DFT results

formula	symmetry	theory	remark	enthalpy of mixing ΔH_mix from the R3 end members Co3NiSi4 and Co3PdSi4 [meV/atom]
Co6NiPdSi8	R3	r2SCAN+rVV10	doubtful: it includes the strain energy of another functional's geometry	1.499